NdAsO4 (space group No. 14) by r2SCAN meta-GGA → formation enthalpy -2.6 eV per atom
TaS5 (space group No. 11), (012) face by r2SCAN+D4 → E_vac − EF 4.9 eV